DFT results

We ran GGA-PBEsol on Zn_Co in Heusler FeCo2Ga (6.25% Zn substitution) and found that its unit cell dimension a is 5.656 Å, its mean dopant-site bond length (CN = 8) is 2.493 Å and its ΔV_atom/V_atom is 1.033 %.